First-principles data

According to MACE-MPA-0+D3(BJ) (machine-learned potential), LuSbI6 (C2, no. 5) has a lowest optical phonon at the zone centre (negative if imaginary) of 33.72 cm⁻¹.
At the HSE06 hybrid DFT level, a substitutional Sn impurity at the Sb site in MgAuSb (I-4m2, no. 119) (biaxial ε∥ = -2% on (001), 25% Sn) shows a density of states within about 0.4 eV of the Fermi level of 0.136 states/eV per atom.